First-principles data

[r2SCAN+rVV10 shifted to the HSE06 gap] C6H4Cl8N2P4 (P21/c): refractive index at long wavelengths = 1.85, electronic permittivity = 3.44, refractive index at 589 nm = 1.90, birefringence at long wavelengths = 0.105, birefringence at 589 nm = 0.111, Abbe number = 25
[r2SCAN shifted to the HSE06 gap] LiSrScF6 (P-31c): refractive index at long wavelengths = 1.44, electronic permittivity = 2.06, refractive index at 589 nm = 1.44, birefringence at long wavelengths = 0.004, birefringence at 589 nm = 0.004, Abbe number = 95
[r2SCAN+rVV10 shifted to the HSE06 gap] BaCa4Se5 (C2/m): refractive index at long wavelengths = 2.25, electronic permittivity = 5.04, refractive index at 589 nm = 2.36, birefringence at long wavelengths = 0.006, birefringence at 589 nm = 0.008, Abbe number = 14
[r2SCAN+rVV10 shifted to the HSE06 gap] Ca6As2PBr3 (C2/m): refractive index at long wavelengths = 2.35, electronic permittivity = 5.52, refractive index at 589 nm = 2.62, birefringence at long wavelengths = 0.046, birefringence at 589 nm = 0.147, onset of direct absorption at 1 per μm = 2.40 eV
[r2SCAN shifted to the HSE06 gap] SiP2O7 (P21/c): refractive index at long wavelengths = 1.68, electronic permittivity = 2.82, refractive index at 589 nm = 1.69, birefringence at long wavelengths = 0.011, birefringence at 589 nm = 0.012, Abbe number = 97
[r2SCAN shifted to the HSE06 gap with spin–orbit coupling] NaPb2AcSe4 (I4/mmm): refractive index at long wavelengths = 3.55, electronic permittivity = 12.6, refractive index at 589 nm = 3.99, birefringence at long wavelengths = 0.127, birefringence at 589 nm = 0.086, onset of direct absorption at 1 per μm = 0.59 eV
[r2SCAN+rVV10 shifted to the HSE06 gap] Pb5S2Br6 (C2/m): refractive index at long wavelengths = 2.45, electronic permittivity = 6.01, refractive index at 589 nm = 2.63, birefringence at long wavelengths = 0.074, birefringence at 589 nm = 0.089, onset of direct absorption at 1 per μm = 2.83 eV
[r2SCAN shifted to the HSE06 gap] La2MgPtO6 (R-3): refractive index at long wavelengths = 2.18, electronic permittivity = 4.74, refractive index at 589 nm = 2.23, birefringence at long wavelengths = 0.058, birefringence at 589 nm = 0.061, Abbe number = 31
[r2SCAN shifted to the HSE06 gap] SrCeN2 (R-3m): refractive index at long wavelengths = 2.75, electronic permittivity = 7.56, refractive index at 589 nm = 3.36, birefringence at long wavelengths = 0.247, birefringence at 589 nm = 0.543, onset of direct absorption at 1 per μm = 2.15 eV
[r2SCAN+U shifted to the HSE06 gap] KSrUBr6 (P-31c): refractive index at long wavelengths = 1.71, electronic permittivity = 2.94, refractive index at 589 nm = 1.76, birefringence at long wavelengths = 0.022, birefringence at 589 nm = 0.025, Abbe number = 21
[r2SCAN+U shifted to the HSE06 gap] TlCeMgBr6 (P-31c): refractive index at long wavelengths = 1.74, electronic permittivity = 3.01, refractive index at 589 nm = 1.76, birefringence at long wavelengths = 0.016, birefringence at 589 nm = 0.017, Abbe number = 41
[r2SCAN shifted to the HSE06 gap] Bi2Cu(SeO3)4 (P21/c): refractive index at long wavelengths = 1.93, electronic permittivity = 3.73, refractive index at 589 nm = 1.97, birefringence at long wavelengths = 0.043, birefringence at 589 nm = 0.047, Abbe number = 36